Computed values

With SevenNet-l3i5 (machine-learned potential), we obtain for a neutral oxygen vacancy defect (site 2 of 2) in SrCaTi2O6 [I-42m] (vs. pure elements, 40 atoms/cell) an energy of formation of 4.9 eV.
Calculations on rutile WO2 (100) [P42/mnm] (4.9 Å slab) with LDA yield a ⟨d_NN⟩ of 1.929 Å, a film thickness (nucleus to nucleus) of 5.111 Å and a shortest nearest-neighbor distance of 1.929 Å.